crystal	symmetry	system	functional	result
B2 ruthenium monoaluminide	Pm$\bar{3}$m	(110) facet, slab: large	r²SCAN	meta-GGA (r2SCAN) adsorption energy for *H -0.81 eV; r2SCAN E$_{ad}$(CO) -2.333 eV; E$_{ads}$(H) − E$_{ads}$(CO) (r²SCAN) 1.52 eV
YCu5Sn	Pnma	-	r²SCAN	meta-GGA (r2SCAN) adsorption energy for *H -0.569 eV
PrEuPd4	F-43m	(100) surface	r²SCAN	meta-GGA (r2SCAN) adsorption energy for *H -0.69 eV; r2SCAN E$_{ad}$(CO) -2.132 eV; E$_{ads}$(H) − E$_{ads}$(CO) (r²SCAN) 1.44 eV
ZrIrSi	Pnma	(101) facet, slab: large	r²SCAN	meta-GGA (r2SCAN) adsorption energy for *H -0.95 eV
CaSc$_4$Au$_5$	P4/mmm	(001) facet	r²SCAN	meta-GGA (r2SCAN) adsorption energy for *H -0.447 eV; r2SCAN E$_{ad}$(CO) -1.27 eV; E$_{ads}$(H) − E$_{ads}$(CO) (r²SCAN) 0.83 eV
Fe5Ni7	P4/mmm	(113) surface, slab: large	r²SCAN	meta-GGA (r2SCAN) adsorption energy for *H -0.689 eV; r2SCAN E$_{ad}$(CO) -1.61 eV; E$_{ads}$(H) − E$_{ads}$(CO) (r²SCAN) 0.92 eV
Ba$_3$IrN$_3$	P6$_3$/m	(0001) facet	r²SCAN	meta-GGA (r2SCAN) adsorption energy for *H -0.592 eV; r2SCAN E$_{ad}$(CO) -2.40 eV; E$_{ads}$(H) − E$_{ads}$(CO) (r²SCAN) 1.81 eV
TiFeP	P-62m	(11-21) surface	r²SCAN	meta-GGA (r2SCAN) adsorption energy for *H -1.052 eV
α′-Ag$_3$In	-	(111) facet	r²SCAN	meta-GGA (r2SCAN) adsorption energy for *H 0.09 eV; r2SCAN E$_{ad}$(OOH) 3.726 eV; E$_{ads}$(H) − E$_{ads}$(OOH) (r²SCAN) -3.64 eV
Ta$_3$Se$_4$	P6$_3$/m	(10$\bar{1}$0) facet	r²SCAN	meta-GGA (r2SCAN) adsorption energy for *H -1.22 eV
Fe$_2$Co$_2$Al	R$\bar{3}$m	(01$\bar{1}$5) facet	r²SCAN	meta-GGA (r2SCAN) adsorption energy for *H -0.722 eV; r2SCAN E$_{ad}$(CO) -1.89 eV; E$_{ads}$(H) − E$_{ads}$(CO) (r²SCAN) 1.17 eV
Zr4ON	I41md	(101) surface	r²SCAN	meta-GGA (r2SCAN) adsorption energy for *H -1.35 eV
ZrCoGa2	I4mm	(110) surface	r²SCAN	meta-GGA (r2SCAN) adsorption energy for *H -0.80 eV; meta-GGA (r2SCAN) adsorption energy for *N -0.78 eV; difference in adsorption energies (H minus N) at the r²SCAN level -0.02 eV
La$_4$Sb$_3$S	R$\bar{3}$m	(01$\bar{1}$8) facet	r²SCAN	meta-GGA (r2SCAN) adsorption energy for *H -0.23 eV; r2SCAN E$_{ad}$(NH$_2$) -1.16 eV; E$_{ads}$(H) − E$_{ads}$(NH$_2$) (r²SCAN) 0.93 eV
Cu3PdO6	P2/m	(001) surface, slab: large	r²SCAN	meta-GGA (r2SCAN) adsorption energy for *H -2.14 eV
Ni2InO4	Fd-3m	(311) surface	r²SCAN	meta-GGA (r2SCAN) adsorption energy for *H -1.61 eV; meta-GGA (r2SCAN) adsorption energy for *O 1.83 eV; difference in adsorption energies (H minus O) at the r²SCAN level -3.43 eV